DFT results

(101)-oriented tetragonal Nb2Si surface (I4/mcm); r2SCAN; surface formation energy: 2.50 J/m2
tetragonal Ag2KAsO4 (I-42m); DD-r2SCANH with spin-orbit coupling; theoretical electronic band gap: 2.95 eV
calcite-type FeBO3; HSE06 with independent particles, at long wavelengths; Δn(ω→0) (IPA on HSE06 bands): 0.050; static refractive index (HSE06, independent-particle approximation): 1.99 [expt.: refractive index = 2.1 (calcite type, single crystal, at 525 nm)]
tetragonal Zn2AgBO4 (I-42m); an optimally tuned hybrid (PBE-based, with a spin-orbit correction); offset of the lowest direct gap above the band gap, calculated with the optimally tuned hybrid: 1.00 eV
rhombohedral InZnFe6N2 (R-3m); r2SCAN, with independent particles; 193 nm k value of the film: 2.05; real part of the film's complex refractive index at 193 nm: 1.46; layer thickness d (OD = 3, λ = 193 nm): 53 nm
monoclinic CdCu2SiSe3S (Cm); DD-r2SCANH with spin-orbit coupling; difference between the lowest direct and fundamental band gaps (E_dir − E_g) in DD-r2SCANH: 0.00 eV
rhombohedral GdRbS2 (R-3m), temperature: 300; Boltzmann equation in PET-OMat, on a structure that the potential relaxed and DFT didn't; MLIP-BTE fraction of phonon thermal conductivity arising from intermode tunneling at room temperature: 2.37 %; relative weight of the four-phonon channel in the scattering of phonons that carry heat, from MLIP-based Boltzmann transport at room temperature: 12.6 %; phonon mean free path at 50% cumulative lattice thermal conductivity at room temperature (BTE, machine-learning potential): 21.2 nm; lattice thermal conductivity along the a axis at room temperature from the Boltzmann transport equation with a machine learning interatomic potential: 3.69 W/(m K); lattice thermal conductivity along the b axis at room temperature from the Boltzmann transport equation with a machine-learning potential: 3.69 W/(m K); phonon thermal conductivity along the c axis at room temperature from the BTE with an ML potential: 1.96 W/(m K)
monoclinic HfSi2O6 (C2/c); r2SCAN; K_0: 90 GPa
triclinic Ga4Y4O11 (P1); r2SCAN; ρ_calc: 6.06 g cm⁻³; formation energy ΔE_cp relative to the most competing phases: 144 meV/atom; cohesive energy per atom: 5.96 eV per atom
NbPd7 (C2/m); r2SCAN; ΔH_f: -0.25 eV per atom
orthorhombic InNbHf2 (Cmcm); r2SCAN+rVV10; CIELAB a* − b*: 2.6
orthorhombic ordered BaHf0.75Ti0.25O3 (Amm2); HSE06; ΔH_f: -3.40 eV per atom
rhombohedral CdAgCs2 (R3m); vdW-DF3-opt2; cell volume per atom: 51.1 Å3/atom
Sr2HfO4 (P42/ncm); r2SCAN0; high-frequency dielectric constant: 3.44; min ω_opt(Γ): 44 cm-1; wavenumber of the highest vibrational mode at the Brillouin zone center with TO–LO splitting: 846 cm-1
orthorhombic V2CoZn2O8 (Cmce); r2SCAN+U, with HSE06's ε∞; static dielectric constant κ: 11.8
fergusonite NbGdO4; HSE06, on the structure from r2SCAN, of the electrons alone, at long wavelengths; birefringence at the HSE06 level: 0.103; HSE06 refractive index: 2.076
rhombohedral Zr2Hf2C3O (R-3m); r2SCAN; ΔH_f: -1.53 eV per atom
orthorhombic AlPu2Si2 (Immm); r2SCAN, with independent particles; 248 nm k value of the film: 2.43; real part of the film's complex refractive index at 248 nm: 2.19
monoclinic MnLiCl3 (C2/m); r2SCAN; largest local moment: 4.44 μB; saturation magnetization: 0.00 T; energetic preference for ferromagnetism over the lowest-lying alternative ordering: -1 meV per magnetic atom
tetragonal AlBeTa4 (P4/mcc); r2SCAN; K_0: 193 GPa
rhombohedral Al10ZnO16 (R3m); r2SCAN; ΔH_f: -3.17 eV per atom
trigonal ordered Ge0.25Si0.75O2 (P3_221); Boltzmann equation in r2SCAN; r2SCAN BTE coherent share of κ_lat at room temperature: 14.25 %; ratio of maximum to minimum directional lattice thermal conductivity at room temperature from the Boltzmann transport equation with the r2SCAN functional: 2.25; lattice contribution to the thermal conductivity along the least conducting axis at room temperature, calculated by solving the BTE with the r²SCAN functional: 3.08 W/(m K); mean relative phonon linewidth at room temperature (BTE, r2SCAN): 1.71 %; average κ_L (r2SCAN, 300 K): 4.36 W/(m K)
(001)-oriented orthorhombic TaBiCaO5 surface (Pbca); r2SCAN; surface formation energy: 0.68 J/m2
Y2Zr2N3 (R-3m), (01-18) surface; r2SCAN; surface formation energy: 1.20 J/m2
chalcopyrite AgGaSe2 (I-42d), (110) surface; r2SCAN+rVV10; surface formation energy: 0.46 J/m2
tetragonal Ga2InNd2 (P4/mbm); r2SCAN+rVV10; G: 41 GPa; E: 103 GPa
tetragonal ordered CdSn0.5Si0.5As2 (I-4); r2SCAN with spin-orbit coupling; r2SCAN valence-band split-off energy: 0.301 eV; VBM spin splitting (r2SCAN): 0.000 meV; linear-in-k spin-splitting parameter of the valence band edge from r²SCAN: 0.23 eV Å; Rashba character of the spin texture around the valence band maximum in r²SCAN: 0.00 %; r2SCAN share of the spin texture along one axis near the VBM: 50 %
tetragonal BeO (P4_2/mnm); r2SCAN; r2SCAN-BTE κ_l ∥ a at room temperature: 160.80 W/(m K); κ_L along b at room temperature (r2SCAN, phonon BTE): 160.80 W/(m K); c-axis phonon thermal conductivity κ_ph at room temperature (Boltzmann transport equation, r²SCAN meta-GGA): 296.65 W/(m K); phonon mean free path at 50% cumulative lattice thermal conductivity at room temperature (BTE, r2SCAN): 106.7 nm; direction-averaged phonon thermal conductivity of the isotopically pure crystal at room temperature from the Boltzmann transport equation with r2SCAN: 207.76 W/(m K); Γ_4ph/Γ_total of heat-carrying phonons (r2SCAN, 300 K): 4.29 % [expt.: BeO (P63mc): thermal conductivity = 240 W/(m K) (substrate ceramic); BeO (bromellite, P63mc): thermal conductivity = 370 W/(m K) (in the basal plane)]
orthorhombic Ti6Ge3As2 (Ibam); phonons alone in r2SCAN, at 300 K; electronic mean free path ℓ at room temperature from r²SCAN, with any spin–orbit coupling correction included: 2.1 nm; ρ_ph(300 K) from r2SCAN with any SOC correction: 159.05 μΩ·cm
tetragonal BiSc2O (P4/nmm); r2SCAN; imaginary part of the interband dielectric function averaged over 800–2500 nm: 14.0; average C_abs/V of a small sphere in water (λ = 700–1350 nm): 8.4 μm² per μm³; average C_abs/V of a small sphere in water (λ = 400–700 nm): 13.1 μm² per μm³
cubic Bi3Pd12Mn (Im-3m); r2SCAN; net magnetization: 0.00 μ_B/atom
tetragonal Cd2SbBr (I-42d); strained cells' stresses (r2SCAN); longitudinal modulus used as AMSET input: 38 GPa